Computed values

Formula  Space group  Case  Functional  Near-Fermi-level density of states (DOS, window half-width ≈ 0.4 eV) [states/eV per atom]  Electron spin polarization in an energy window around EF [%]  Total magnetization of the cell [μB]  Largest local magnetic moment (spin contribution) [μB]
Ga5CoIr6  Immm  V_Ga^× defect (site 2 of 3), 24-site supercell  DFT (PBEsol)  0.588  -27.60  4.47  1.698